We ran RPBE on the (100) Co2GeAs3 surface (space group No. 4) (slab: large) and found that its RPBE ΔE_ads(*H) is -0.08 eV, its RPBE ΔE_ads(*S) is -0.43 eV and its difference in energy of adsorption (H minus S) at the GGA-RPBE level is 0.35 eV.

When the (101) surface of IrPtGe2 (space group Pmn21) (slab: large) is calculated with RPBE, the RPBE ΔE_ads(*H) is -0.16 eV, the RPBE ΔE_ads(*S) is -0.44 eV and the difference in energy of adsorption (H minus S) at the GGA-RPBE level is 0.29 eV.

We ran RPBE on the (311) ZrTiSn4 surface (space group No. 22) and found that its RPBE ΔE_ads(*H) is -0.25 eV.

We ran RPBE on Pt2GaSi (space group No. 11) (slab: large) (remark: −0.53 eV on another face) and found that its RPBE ΔE_ads(*H) is -0.21 eV.